Relaxed structures from a DFT study of an ordered monolayer of the thiol C12H23F3S (R-SH → RS* + ½ H2, R = 12,12,12-trifluorododecyl) on bare Al(111)

They can include metastable forms, forms that only their symmetry keeps from distorting, and reference structures, such as a clean host or a free molecule. Many lattices were held, and may come from another functional. Learned potentials proposed many of the starting structures, and made any amorphous part.

A slab (12 Al, 12 C, 3 F, 22 H and 1 S atoms), relaxed in rev-vdW-DF2 with the first 6 atoms held:
50
Lattice="-4.2304 -2.4424 0 0 -4.8848 0 0 0 42" pbc="T T F"
Al -2.82 -3.257 1
Al 0 -3.257 1
Al -1.41 -0.814 1
Al -1.41 -4.071 3.303
Al -2.82 -1.628 3.303
Al 0 -1.628 3.303
Al -2.831 -4.915 5.681
Al -0.032 -4.879 5.682
Al -1.384 -2.428 5.838
Al -2.898 -3.308 7.922
Al -1.521 -5.734 8.246
Al -0.07 -3.35 8.246
S -0.493 -1.949 10.189
H -2.384 -3.238 11.066
C -1.524 -2.722 11.524
H -0.366 -4.528 11.691
H -1.902 -1.888 12.139
C -0.648 -3.672 12.331
H -3.933 -5.599 12.587
H -2.25 -4.682 13.397
C -1.292 -4.177 13.623
H -0.153 -1.126 13.732
H -1.546 -3.319 14.274
C -0.368 -0.25 14.373
H -3.62 -2.195 14.529
H -1.88 -1.224 15.582
C -0.904 -0.721 15.723
H -3.987 -4.996 15.808
H -1.108 -4.728 16.366
C -4.176 -4.109 16.444
H -3.194 -3.609 16.558
H -1.418 -2.628 17.708
C -0.441 -2.116 17.817
H -3.512 -6.385 17.938
H -0.638 -1.225 18.444
C -3.697 -5.48 18.548
H -2.717 -4.972 18.638
C -4.187 -5.882 19.938
H -0.925 -3.97 19.851
H -3.015 -2.809 20.161
H -0.165 -2.528 20.527
C -3.198 -1.868 20.711
H -2.228 -1.346 20.775
C -3.716 -2.171 22.118
H -0.414 -0.316 22.08
F -2.478 -4.181 22.424
H -3.942 -6.127 22.657
C -2.762 -2.945 22.973
F -1.553 -2.308 23.128
F -3.245 -3.179 24.22

A slab (12 Al, 12 C, 3 F, 22 H and 1 S atoms), relaxed in rev-vdW-DF2 with the first 6 atoms held:
50
Lattice="-4.2304 -2.4424 0 0 -4.8848 0 0 0 42" pbc="T T F"
Al -2.82 -3.257 1
Al 0 -3.257 1
Al -1.41 -0.814 1
Al -1.41 -4.071 3.303
Al -2.82 -1.628 3.303
Al 0 -1.628 3.303
Al -2.771 -4.912 5.631
Al -1.448 -2.469 5.634
Al -4.225 -2.519 6.045
Al -4.224 -5.241 7.876
Al -1.45 -5.255 8.42
Al -2.768 -2.794 8.428
S -0.013 -0.162 10.386
H -3.456 -4.872 10.688
C -4.062 -4.188 11.306
H -0.832 -2.198 11.411
H -2.446 -3.411 12.505
H -2.435 -5.894 12.725
C -3.393 -3.963 12.656
H -4.032 -3.322 13.292
C -3.095 -5.282 13.369
H -4.03 -5.864 13.477
H -1.521 -4.495 14.628
C -2.446 -5.093 14.739
H -1.438 -2.12 14.787
H -3.115 -4.494 15.386
C -2.114 -1.527 15.433
H -3.037 -2.13 15.533
H -0.55 -0.748 16.712
C -1.475 -1.35 16.81
H -0.468 -3.263 16.854
H -2.151 -5.642 17.456
C -1.146 -2.671 17.499
H -2.071 -3.274 17.592
H -3.814 -4.35 18.788
H -3.754 -6.866 18.908
C -0.513 -2.504 18.88
H -1.188 -1.91 19.526
H -1.127 -4.427 19.643
C -0.196 -3.832 19.56
C -3.799 -6.128 20.947
H -2.858 -5.551 20.873
H -2.794 -3.177 20.975
H -0.235 -3.11 21.609
C -3.518 -2.604 21.578
H -0.213 -0.755 21.642
C -2.967 -2.528 22.981
F -1.786 -1.815 23.026
F -2.69 -3.773 23.468
F -3.822 -6.809 23.845

A slab (12 Al, 12 C, 3 F, 22 H and 1 S atoms), relaxed in rev-vdW-DF2 with the first 6 atoms held:
50
Lattice="-4.2304 -2.4424 0 0 -4.8848 0 0 0 42" pbc="T T F"
Al -2.82 -3.257 1
Al 0 -3.257 1
Al -1.41 -0.814 1
Al -1.41 -4.071 3.303
Al -2.82 -1.628 3.303
Al 0 -1.628 3.303
Al -1.392 -2.476 5.681
Al -4.195 -2.442 5.685
Al -2.837 -4.876 5.831
Al -1.328 -0.852 7.927
Al -4.137 -5.765 8.234
Al -2.713 -3.26 8.23
S -3.655 -4.305 10.198
H -1.355 -4.407 10.985
C -2.332 -4.598 11.462
H -1.921 -1.824 11.45
C -2.339 -5.959 12.14
H -2.513 -3.807 12.205
H -3.374 -6.27 12.376
H -0.525 -0.543 13.19
C -1.509 -0.992 13.427
H -0.679 -2.985 13.51
H -2.005 -5.17 14.12
C -1.279 -2.315 14.15
H -2.249 -2.828 14.307
H -3.878 -4.007 15.358
C -0.586 -2.136 15.5
H -3.834 -6.504 15.573
C -0.27 -3.449 16.21
H -1.221 -1.509 16.155
H -1.202 -4.036 16.322
H -2.93 -5.104 17.475
C -3.861 -5.695 17.583
H -2.858 -2.727 17.699
H -0.302 -2.638 18.214
C -3.547 -2.114 18.312
H -0.245 -0.267 18.41
H -2.005 -1.31 19.605
C -2.947 -1.887 19.698
H -1.956 -3.804 19.918
H -3.631 -6.137 20.291
H -3.614 -3.759 20.54
C -2.678 -3.177 20.471
H -1.178 -2.365 21.832
C -2.15 -2.878 21.874
F -1.031 -4.959 22.158
H -2.841 -2.222 22.419
C -1.947 -4.093 22.725
F -3.103 -4.818 22.898
F -1.48 -3.794 23.964

A slab (28 Al, 24 C, 6 F, 44 H and 2 S atoms), relaxed in rev-vdW-DF2 with the first 14 atoms held:
104
Lattice="-9.8709 -2.4424 0 0 -4.8848 0 0 0 42" pbc="T T F"
Al -7.051 -5.699 1
Al -4.23 -5.699 1
Al -8.461 -3.257 1
Al -5.641 -3.257 1
Al -2.82 -3.257 1
Al 0 -3.257 1
Al -1.41 -0.814 1
Al -8.461 -6.513 3.303
Al -7.051 -4.071 3.303
Al -4.23 -4.071 3.303
Al -1.41 -4.071 3.303
Al -5.641 -1.628 3.303
Al -2.82 -1.628 3.303
Al 0 -1.628 3.303
Al -8.461 -4.937 5.621
Al -5.671 -4.896 5.617
Al -2.798 -4.916 5.594
Al -4.262 -2.466 5.6
Al -1.39 -2.449 5.6
Al -0.03 -4.89 5.743
Al -7.023 -2.446 5.742
Al -2.848 -3.262 7.837
Al -4.2 -5.7 7.889
Al -8.452 -3.454 7.91
Al -9.858 -5.802 8.222
Al -5.629 -3.373 8.189
Al -1.42 -0.908 8.181
Al -7.051 -5.844 8.265
S -0.634 -4.669 10.212
S -5.995 -2.148 10.241
H -2.54 -3.159 10.491
H -7.879 -3.634 10.608
C -1.933 -3.783 11.176
H -3.473 -5.3 11.291
C -7.112 -3.197 11.275
H -6.49 -4.03 11.649
H -1.38 -3.094 11.84
H -8.359 -6.479 11.995
C -2.814 -4.734 11.979
C -7.779 -2.438 12.412
H -9.397 -3.863 12.489
H -4.275 -3.219 12.508
H -2.181 -0.598 12.492
C -3.653 -3.983 13.017
H -7.015 -2.004 13.083
H -5.267 -5.414 13.186
C -8.708 -3.365 13.201
H -8.114 -4.172 13.672
H -2.974 -3.423 13.692
H -0.268 -4.294 13.789
C -4.542 -4.906 13.852
H -3.922 -5.713 14.293
C -9.529 -2.643 14.268
H -1.248 -1.667 14.358
H -5.891 -3.353 14.533
H -8.849 -7.004 14.969
C -5.287 -4.173 14.969
H -6.929 -5.574 15.138
C -0.566 -1.143 15.058
H -9.822 -4.38 15.525
H -4.55 -3.681 15.636
H -2.009 -4.533 15.673
C -6.195 -5.079 15.803
C -1.389 -0.441 16.136
H -5.593 -5.895 16.249
H -3.001 -1.881 16.235
H -7.534 -3.509 16.458
H -0.705 -4.804 16.835
C -6.942 -4.331 16.908
C -2.285 -1.394 16.927
H -8.588 -5.73 17.072
H -1.668 -2.213 17.347
H -3.659 -4.765 17.647
H -6.208 -3.841 17.58
C -7.866 -5.221 17.74
C -3.051 -5.595 18.058
H -7.271 -6.029 18.211
H -4.727 -2.072 18.153
H -9.243 -3.665 18.348
H -2.331 -5.122 18.754
C -8.627 -4.454 18.822
C -3.952 -1.669 18.836
H -0.4 -3.406 19.05
H -3.36 -2.537 19.176
H -7.904 -3.93 19.476
C -9.516 -5.348 19.686
H -5.204 -5.015 19.703
C -4.627 -5.896 20.04
H -8.905 -6.147 20.142
H -6.343 -2.357 20.097
H -1.007 -1.337 20.366
H -3.86 -5.526 20.741
C -0.345 -2.111 20.79
C -5.557 -1.979 20.773
F -2.145 -3.682 20.979
H -5.001 -2.851 21.154
H -9.482 -4.041 21.434
F -6.937 -5.091 21.6
C -1.191 -2.97 21.693
C -6.253 -6.238 21.955
F -0.458 -3.9 22.371
F -7.176 -2.192 22.509
F -1.875 -2.237 22.614
F -5.384 -5.876 22.939

A slab (28 Al, 24 C, 6 F, 44 H and 2 S atoms), relaxed in rev-vdW-DF2 with the first 14 atoms held:
104
Lattice="-9.8709 -2.4424 0 0 -4.8848 0 0 0 42" pbc="T T F"
Al -7.051 -5.699 1
Al -4.23 -5.699 1
Al -8.461 -3.257 1
Al -5.641 -3.257 1
Al -2.82 -3.257 1
Al 0 -3.257 1
Al -1.41 -0.814 1
Al -8.461 -6.513 3.303
Al -7.051 -4.071 3.303
Al -4.23 -4.071 3.303
Al -1.41 -4.071 3.303
Al -5.641 -1.628 3.303
Al -2.82 -1.628 3.303
Al 0 -1.628 3.303
Al -8.427 -4.885 5.636
Al -5.645 -4.909 5.604
Al -2.785 -4.893 5.644
Al -9.858 -2.463 5.608
Al -4.225 -2.44 5.581
Al -1.407 -2.416 5.624
Al -7.089 -2.432 5.753
Al -5.589 -3.307 7.934
Al -2.811 -3.269 7.897
Al -0.011 -3.246 7.895
Al -4.23 -5.709 7.958
Al -1.353 -0.807 8.143
Al -7.019 -5.694 8.164
Al -8.398 -3.298 8.185
S -7.831 -6.718 10.184
S -2.451 -1.192 10.165
H -5.491 -1.573 10.777
H -5.663 -4.045 10.919
H -0.71 -4.611 11.047
C -6.355 -2.026 11.295
H -9.855 -4.553 11.441
C -1.382 -0.47 11.504
C -6.006 -3.428 11.772
H -6.597 -6.271 12.161
H -2.049 -4.828 12.205
H -6.902 -3.925 12.188
C -0.61 -1.587 12.19
H -4.014 -2.848 12.366
H -1.327 -2.341 12.569
H -4.076 -5.322 12.772
C -4.904 -3.316 12.833
H -8.81 -2.876 12.95
H -8.425 -5.366 13.345
C -9.596 -3.55 13.342
C -4.484 -4.615 13.517
H -5.243 -2.607 13.615
H -5.369 -5.111 13.96
C -8.965 -4.731 14.077
H -0.32 -0.503 14.052
H -2.591 -3.8 14.177
H -9.774 -5.373 14.479
C -3.455 -4.339 14.615
H -2.447 -1.375 14.656
H -7.177 -3.751 14.806
H -6.989 -6.252 15.22
C -8.017 -4.349 15.21
H -3.898 -3.634 15.346
C -2.942 -5.568 15.363
H -3.795 -1.244 15.792
C -7.472 -5.57 15.948
H -8.54 -3.687 15.927
H -1.135 -4.596 16.051
H -8.32 -6.143 16.374
C -1.973 -5.181 16.481
H -5.625 -4.675 16.631
H -0.839 -2.141 16.607
C -6.48 -5.234 17.058
H -5.502 -2.283 17.077
H -2.488 -4.488 17.176
C -1.404 -1.467 17.28
H -2.233 -2.075 17.691
H -6.956 -4.548 17.785
C -5.967 -1.583 17.798
H -9.546 -2.829 18.006
H -6.829 -2.125 18.233
C -0.505 -0.993 18.421
H -4.078 -5.652 18.474
H -9.164 -5.22 18.648
C -4.976 -1.247 18.909
H -4.013 -3.185 19.097
H -1.081 -0.307 19.071
C -9.796 -4.565 19.274
H -5.429 -5.383 19.582
H -0.741 -2.753 19.668
C -4.556 -2.463 19.735
H -8.133 -3.393 20.062
H -5.456 -2.982 20.109
C -8.973 -4.002 20.435
F -7.575 -5.933 20.642
H -2.799 -1.488 20.581
C -3.687 -2.044 20.919
F -2.391 -4.05 21.026
H -9.587 -3.343 21.071
C -8.384 -5.05 21.337
H -4.247 -1.376 21.592
C -3.19 -3.185 21.757
F -9.335 -5.813 21.953
F -7.603 -4.508 22.314
F -4.207 -3.946 22.27
F -2.436 -2.763 22.808

A slab (28 Al, 24 C, 6 F, 44 H and 2 S atoms), relaxed in rev-vdW-DF2 with the first 14 atoms held:
104
Lattice="-9.8709 -2.4424 0 0 -4.8848 0 0 0 42" pbc="T T F"
Al -7.051 -5.699 1
Al -4.23 -5.699 1
Al -8.461 -3.257 1
Al -5.641 -3.257 1
Al -2.82 -3.257 1
Al 0 -3.257 1
Al -1.41 -0.814 1
Al -8.461 -6.513 3.303
Al -7.051 -4.071 3.303
Al -4.23 -4.071 3.303
Al -1.41 -4.071 3.303
Al -5.641 -1.628 3.303
Al -2.82 -1.628 3.303
Al 0 -1.628 3.303
Al -8.464 -4.915 5.632
Al -5.677 -4.902 5.594
Al -2.799 -4.899 5.627
Al -4.271 -2.467 5.592
Al -1.434 -2.422 5.611
Al -0.029 -0.022 5.63
Al -7.048 -2.441 5.76
Al -4.223 -5.68 7.852
Al -8.525 -3.362 7.946
Al -2.859 -3.251 7.909
Al -0.04 -3.304 7.975
Al -5.673 -3.346 8.134
Al -7.123 -5.756 8.214
Al -1.426 -0.874 8.295
S -6.003 -1.972 10.091
S -1.743 -5.046 10.449
H -7.747 -3.533 10.777
H -1.137 -2.435 11.077
C -7.089 -2.829 11.319
H -8.69 -6.287 11.508
H -3.602 -2.428 11.477
C -1.606 -1.592 11.61
H -6.398 -3.421 11.946
C -7.899 -6.726 12.147
C -2.922 -2.019 12.246
H -4.158 -5.121 12.345
H -0.914 -1.257 12.397
H -7.254 -5.891 12.481
H -2.687 -2.862 12.926
H -9.01 -3.468 13.039
C -3.625 -0.913 13.041
H -0.441 -3.748 13.336
C -8.531 -2.525 13.362
H -2.867 -5.173 13.554
H -5.301 -2.168 13.607
C -9.557 -6.527 14.073
H -7.735 -2.824 14.069
C -4.589 -1.47 14.088
H -6.052 -4.755 14.176
H -9.057 -5.61 14.443
H -4.012 -2.085 14.807
C -5.365 -5.289 14.863
H -0.93 -0.79 14.855
C -0.394 -4.783 15.235
H -4.663 -4.522 15.243
H -2.087 -3.435 15.242
H -6.802 -1.812 15.662
C -6.159 -5.876 16.03
C -1.377 -3.873 15.972
H -9.512 -2.723 15.952
H -7.748 -4.409 16.075
H -0.826 -3.016 16.409
H -2.739 -5.423 16.627
H -5.452 -1.465 16.742
C -7.025 -4.866 16.78
C -2.161 -4.589 17.072
H -6.396 -4.033 17.15
H -3.817 -3.194 17.154
H -8.387 -6.347 17.574
H -1.447 -5.058 17.778
C -7.785 -5.495 17.948
C -3.101 -3.67 17.853
H -9.449 -4.116 17.977
H -2.514 -2.841 18.296
H -4.494 -5.191 18.517
H -7.061 -5.933 18.662
C -8.7 -4.519 18.687
C -3.867 -4.393 18.961
H -8.114 -3.651 19.041
H -5.514 -2.995 19.155
H -0.111 -3.609 19.512
H -3.148 -4.9 19.63
C -4.741 -3.458 19.797
C -9.419 -5.17 19.87
H -1.277 -1.397 19.866
H -4.122 -2.636 20.196
H -8.68 -5.541 20.6
H -6.076 -4.996 20.595
C -0.51 -1.765 20.569
C -5.408 -4.197 20.958
H -9.847 -3.329 20.969
F -7.2 -2.614 21.12
F -1.896 -3.555 21.346
H -4.652 -4.674 21.605
C -1.241 -2.399 21.725
C -6.232 -3.3 21.842
F -2.198 -1.571 22.243
F -5.481 -2.342 22.462
F -0.407 -2.746 22.744
F -6.895 -3.989 22.809

A slab (16 Al, 12 C, 3 F, 22 H and 1 S atoms), relaxed in rev-vdW-DF2 with the first 8 atoms held:
54
Lattice="2.8203 4.8848 0 -2.8203 4.8848 0 0 0 42" pbc="T T F"
Al 0 1.628 1
Al -1.41 4.071 1
Al 1.41 4.071 1
Al 0 6.513 1
Al 0 3.257 3.303
Al -1.41 5.699 3.303
Al 1.41 5.699 3.303
Al 0 8.141 3.303
Al -2.81 4.879 5.649
Al -1.383 2.416 5.651
Al 0.036 4.874 5.651
Al 1.393 2.453 5.768
Al -1.437 4.082 7.935
Al 0.08 6.464 7.963
Al 0.029 1.59 8.281
Al 1.451 4.055 8.28
S 0.483 2.971 10.245
H -0.442 6.409 10.755
H 0.456 8.699 11.093
C -1.024 7.148 11.339
C -0.121 8.232 11.914
H -1.558 6.603 12.137
H 2.079 4.149 12.359
H 1.444 6.865 12.512
H -0.436 4.28 12.741
C 0.838 7.674 12.967
C -1.051 3.85 13.555
H 0.254 7.202 13.782
H -1.659 4.685 13.958
H 0.449 2.459 14.265
H 1.446 4.766 14.429
C -0.142 3.31 14.66
C 0.81 4.358 15.238
H -0.765 2.89 15.475
H 0.222 5.217 15.619
H -0.562 7.819 15.993
H -2.284 5.189 16.102
C 1.698 3.818 16.36
C 2.681 4.851 16.912
H 1.057 3.446 17.184
H 2.122 5.749 17.237
H -1.564 3.429 17.77
H -0.429 5.654 17.908
C -2.136 4.323 18.086
C -1.179 5.366 18.667
H -1.746 6.279 18.916
H 0 8.863 18.883
H 0.135 3.96 19.712
F 1.44 6.276 19.692
C -0.475 4.854 19.926
C 0.437 5.875 20.552
H -1.212 4.568 20.695
F -0.226 7.019 20.916
F 1.059 5.402 21.669

A slab (16 Al, 12 C, 3 F, 22 H and 1 S atoms), relaxed in rev-vdW-DF2 with the first 8 atoms held:
54
Lattice="-5.6405 0 0 0 -4.8848 0 0 0 42" pbc="T T F"
Al -2.82 -3.257 1
Al 0 -3.257 1
Al -4.23 -0.814 1
Al -1.41 -0.814 1
Al -4.23 -4.071 3.303
Al -1.41 -4.071 3.303
Al -2.82 -1.628 3.303
Al 0 -1.628 3.303
Al -1.389 -2.461 5.63
Al -2.825 -0.015 5.643
Al -5.596 -4.882 5.656
Al -4.261 -2.424 5.805
Al -2.744 -3.315 7.942
Al -1.407 -0.837 7.902
Al -5.579 -3.314 8.201
Al -4.194 -0.844 8.22
S -5.109 -1.956 10.201
H -3.128 -3.293 10.687
H -2.424 -0.94 11.086
C -3.764 -2.615 11.288
C -2.944 -1.486 11.899
H -4.266 -3.22 12.064
H -1.249 -2.727 12.416
H -3.619 -0.759 12.386
H -0.542 -0.34 12.664
C -1.911 -1.989 12.909
C -1.067 -0.855 13.493
H -2.426 -2.528 13.729
H -1.734 -0.099 13.951
H -5.013 -2.074 14.068
H -4.333 -4.535 14.333
C -0.05 -1.329 14.53
C -4.86 -0.198 15.14
H -0.579 -1.868 15.342
H -5.537 -4.344 15.611
H -3.177 -1.436 15.702
H -2.428 -3.944 15.998
C -3.845 -0.689 16.171
C -3.002 -4.46 16.793
H -4.381 -1.233 16.974
H -3.665 -3.694 17.235
H -1.373 -0.856 17.411
H -0.623 -3.339 17.737
C -2.039 -0.094 17.861
C -1.19 -3.886 18.513
H -2.612 -0.621 18.648
H -1.846 -3.151 19.009
H -5.152 -0.29 19.044
F -4.339 -2.631 19.409
C -0.217 -4.483 19.532
C -5.036 -3.463 20.268
H -0.758 -0.179 20.297
F -4.098 -4.041 21.075
F -0.153 -2.642 21.056

A slab (16 Al, 12 C, 3 F, 22 H and 1 S atoms), relaxed in rev-vdW-DF2 with the first 8 atoms held:
54
Lattice="2.8203 4.8848 0 -2.8203 4.8848 0 0 0 42" pbc="T T F"
Al 0 1.628 1
Al -1.41 4.071 1
Al 1.41 4.071 1
Al 0 6.513 1
Al 0 3.257 3.303
Al -1.41 5.699 3.303
Al 1.41 5.699 3.303
Al 0 8.141 3.303
Al 0 0.001 5.652
Al 0 4.881 5.662
Al -1.396 7.311 5.691
Al 1.39 7.31 5.696
Al 0.011 1.616 8.018
Al -1.397 4.089 8.024
Al 1.414 4.091 8.016
Al 0.016 6.486 8.351
S -0.117 7.313 10.479
H -0.528 5.014 11.182
H 1.964 5.223 11.287
C -0.06 5.895 11.658
C 1.354 5.579 12.138
H -0.701 6.191 12.506
H 1.834 6.509 12.501
H 0.873 3.6 12.869
H 0.544 8.684 12.971
C 1.346 4.527 13.251
C -0.08 9.089 13.791
H 0.704 4.881 14.082
H -2.407 5.143 14.115
H -0.923 2.437 14.677
H -0.62 7.175 14.651
C -0.102 8.105 14.961
C -1.533 2.867 15.495
H -1.011 3.795 15.803
H -0.714 8.527 15.783
H 0.414 1.057 16.389
H 0.717 5.854 16.368
C 1.254 6.776 16.671
C -0.18 1.521 17.201
H 0.361 2.444 17.485
H 0.654 7.214 17.494
H 2.071 4.527 18.122
H -1.066 4.61 18.221
C -0.234 0.581 18.404
C -1.673 5.14 18.977
H 1.967 5.924 19.197
H -1.145 6.082 19.207
F 0.418 3.345 20.026
H 0.57 8.206 20.048
C -1.772 4.295 20.249
C -0.437 4.009 20.883
H -2.385 4.806 21.011
F 0.222 5.151 21.262
F -0.547 3.227 21.995
